rev-vdW-DF2 gives the band of the rock of SiH2 bonded to two Ge (one mode per cell) at the reacting site after the step SiH2(g) → SiH2* (at neighbouring atoms of two dimers in one row (bare Ge and bare Ge)) on clean Si(001)-2×1 (2.4 nm² cell) (remark: the product may have lower forms) a band position (harmonic approximation) of 378 cm^-1.
rev-vdW-DF2 predicts that the band of the Si-O stretch of OH bonded to Si (mixed with the motion of the slab's own bonds; the higher in wavenumber of 2 such; one mode per cell) at the reacting site after the step Hf-O-H* + ZrCl4 → Hf-O-ZrCl3* + HCl (earlier: HfCl4 binds at O-H and loses Cl as HCl, then H2O replaces the grafted group's Cl with OH, releasing HCl (three times)) on α-cristobalite SiO₂(101) with a single-silanol density of 4.9 nm⁻² (lateral cell size 1.6 nm²) (remark: such values missed their lab check in r2SCAN+rVV10; the product may have lower forms) has a band position (harmonic approximation) of 949 cm^-1.